Q: What does r2SCAN+rVV10 give for a surface Ru atom (bonded to 9 Ru, and to O of the adsorbate; 1.2 Å below the adsorbate-free surface's top heavy atom; one of 2 alike) beside intact adsorbed Hf(OMe)4 on Ru(0001) slab with an ordered (2×2) overlayer of O adatoms in threefold hcp positions (¼ monolayer) (surface concentration Γ = 0.99 nm⁻²)?
A: The smallest bond length d(Ru–Ru) is 2.60 angstrom, the Ru-Ru bond length (max) is 2.75 angstrom and the substrate–adsorbate bond distance d(Ru–O) is 2.16 angstrom.